DFT results

[DFT (LDA)] Hf0.5Zr0.5O2:Ce (Pca2₁, Ce on 18.8% of cation sites), stress-free, one quasi-random Hf13Zr13Ce6O64 cell (remark: not checked against measurements): bulk modulus K (VRH) = 231 GPa, modulus of rigidity (Hill average) = 98 GPa
[hybrid DFT (HSE06)] polar orthorhombic (Pca21) Hf0.5Zr0.5O2 with Sn on 18.8% of the cation sites, stress-free, one quasi-random Hf13Zr13Sn6O64 cell (remark: not checked against measurements; uncertain, as one strain is very soft): bulk modulus K (VRH) = 97 GPa, modulus of rigidity (Hill average) = 81 GPa
[DFT (r2SCAN)] polar o-Hf0.5Zr0.5O2 with 9.38% of the cations replaced by Mg and 4.69% of the O sites left vacant as compensation, stress-free, one quasi-random Zr15Hf14Mg3O61 cell (remark: not checked against measurements): bulk modulus K (VRH) = 189 GPa, modulus of rigidity (Hill average) = 84 GPa
[hybrid DFT (HSE06)] polar orthorhombic (Pca21) ZrO2 with Dy on 18.8% of the cation sites and compensating vacancies on 4.69% of the O sites, stress-free, one quasi-random Zr26Dy6O61 cell (remark: not checked against measurements; the polar phase is strongly distorted; a more distorted form of the stress-free polar phase is lower): bulk modulus K (VRH) = 189 GPa, modulus of rigidity (Hill average) = 81 GPa
[DFT (PBEsol)] ZrO2:Ge (polar orthorhombic, Pca2_1) with Ge on 6.25% of cation sites and 1.56% of O sites vacant, the vacancies uncompensated, stress-free, one quasi-random Zr30Ge2O63 cell (remark: not checked against measurements): bulk modulus K (VRH) = 188 GPa, modulus of rigidity (Hill average) = 90 GPa
[r²SCAN+rVV10] Al-doped tetragonal HfO2 (P42/nmc, 12.5% cation substitution, 3.12% of O sites vacant for charge compensation) with dopants sequentially filling adjacent cation planes perpendicular to the b axis of the polar phase, stress-free, Hf28Al4O62 cell (remark: not checked against measurements; the tetragonal cell is distorted, and is tetragonal only on average): bulk modulus K (VRH) = 220 GPa, modulus of rigidity (Hill average) = 62 GPa
[DFT (LDA)] ZrO2:Ge (polar orthorhombic, Pca2_1) with Ge on 6.25% of cation sites and 3.12% of O sites vacant, the vacancies uncompensated, stress-free, one quasi-random Zr30Ge2O62 cell (remark: not checked against measurements): bulk modulus K (VRH) = 151 GPa, modulus of rigidity (Hill average) = 94 GPa
[DFT (r2SCAN)] polar o-HfO2 co-doped on the cation sublattice with Al (6.25%) and Ta (6.25%), stress-free, one quasi-random Hf28Al2Ta2O64 cell (remark: not checked against measurements): bulk modulus K (VRH) = 193 GPa, modulus of rigidity (Hill average) = 106 GPa
[DFT (PBEsol)] polar o-Hf0.5Zr0.5O2 with 18.8% of the cations replaced by Sc and 4.69% of the O sites left vacant as compensation, stress-free, one quasi-random Hf13Zr13Sc6O61 cell (remark: not checked against measurements; the polar phase is strongly distorted; a more distorted form of the stress-free polar phase is lower; uncertain, as one strain is very soft): bulk modulus K (VRH) = 202 GPa, modulus of rigidity (Hill average) = 82 GPa
[DFT (PBEsol)] polar orthorhombic (Pca21) HfO2 with Si on 6.25% of the cation sites, stress-free, one quasi-random Hf30Si2O64 cell (remark: not checked against measurements; uncertain, as one strain is very soft): bulk modulus K (VRH) = 189 GPa, modulus of rigidity (Hill average) = 87 GPa
[r²SCAN+rVV10] P21/c ZrO2 co-doped with 3.12% Nb on the cation sublattice and 1.56% N on the anion sublattice, stress-free, one quasi-random Zr31NbO63N cell (remark: not checked against measurements): bulk modulus K (VRH) = 173 GPa, modulus of rigidity (Hill average) = 93 GPa
[r²SCAN+rVV10] monoclinic (P21/c) Hf0.5Zr0.5O2 with Fe on 18.8% of the cation sites and compensating vacancies on 4.69% of the O sites, stress-free, one quasi-random Hf13Zr13Fe6O61 cell (remark: not checked against measurements; an electronic state is unsure): bulk modulus K (VRH) = 182 GPa, modulus of rigidity (Hill average) = 82 GPa
[DFT (LDA)] HfO2:Sn (polar orthorhombic, Pca2_1) with Sn on 6.25% of cation sites and 3.12% of O sites vacant, the vacancies uncompensated, stress-free, one quasi-random Hf30Sn2O62 cell (remark: not checked against measurements): bulk modulus K (VRH) = 206 GPa, modulus of rigidity (Hill average) = 107 GPa
[r²SCAN+rVV10] polar orthorhombic (Pca21) HfO2 with Gd on 12.5% of the cation sites, Ti on 6.25% of the cation sites and compensating vacancies on 3.12% of the O sites, stress-free, one quasi-random Hf26Gd4Ti2O62 cell (remark: not checked against measurements; the polar phase is strongly distorted): bulk modulus K (VRH) = 216 GPa, modulus of rigidity (Hill average) = 96 GPa
[DFT (r2SCAN)] polar orthorhombic (Pca21) HfO2 with Sc on 12.5% of the cation sites and Ta on 12.5% of the cation sites, stress-free, one quasi-random Hf24Sc4Ta4O64 cell (remark: not checked against measurements): bulk modulus K (VRH) = 207 GPa, modulus of rigidity (Hill average) = 114 GPa
[hybrid DFT (HSE06)] polar orthorhombic (Pca21) Hf0.5Zr0.5O2 with N on 1.56% of the anion sites and F on 1.56% of the anion sites, stress-free, one quasi-random Hf16Zr16O62NF cell (remark: not checked against measurements): bulk modulus K (VRH) = 216 GPa, modulus of rigidity (Hill average) = 113 GPa